DFT results

With r2SCAN ΔSCF on r2SCAN+rVV10 geometries, we obtain for a Mn atom (in C5H5Mn; bonded to 5 C, and to 2 O of the surface) of the adsorbed product of the step O-H* + MnCp2 → O-Mn(C5H5)* + CpH on α-cristobalite SiO2(101) surface with 4.9 single silanol groups per nm² (surface coverage 0.61 nm⁻²) (remark: not checked against measurements; the product may have lower forms; less sure, as electrons probably drifted into a level that the hole pulls down; about the mean of a spin-split line; less sure for a transition metal in a compound) a core-level Mn 2p3/2 binding-energy shift (relative to Mn bonded to 8 C in gaseous Mn(MeCp)(CO)3) of 0.23 eV and a final-state (screening) part of the Mn 2p3/2 shift (relative to Mn bonded to 8 C in gaseous Mn(MeCp)(CO)3) of 1.12 eV.